First-principles data

Compound & Space group & Theory & Remark & Ga5ScN6–In5ScN6 mixing energy (Pmm2 endmembers as reference) [meV atom⁻¹] \\
\hline
orthorhombic ScGa2In3N6 & Pmm2 & BLYP & doubtful: it includes the strain energy of another functional's geometry & 27.59 \\